Computed values

The reaction Si-H* + ZrCl4 → Si-ZrCl3* + HCl (ligand exchange on a hydrogen-ended surface) on Si(111), with one H on each top Si atom (1.15 nm² cell) was studied in transition-state theory on HSE06-D3(BJ)//r2SCAN+rVV10 with a CCSD(T) cluster correction (remark: not checked against measurements), where its log10 of the rate constant of crossing the barrier in s⁻¹ (from the adsorbed state, 300 °C) equals -5.4 and its log10 of the rate constant of crossing the barrier in s⁻¹ (from the adsorbed state, 400 °C) equals -2.8.